{"formula": "Mg4Si3GeN8", "sg": "P1", "xc": "PET-MAD-S 1.6 (machine-learned potential)", "G_Hill [GPa]": 105.3, "aggregate Young's modulus Y (VRH) [GPa]": 261.4, "highest Γ-point phonon frequency of the simulation cell [cm⁻¹]": 922.8, "mixing enthalpy with respect to Pna21 MgGeN2 and Pna21 MgSiN2 [meV atom⁻¹]": 2.407, "isotropic Poisson ratio (VRH)": 0.241, "aggregate compressional wave velocity VP [km/s]": 9.408}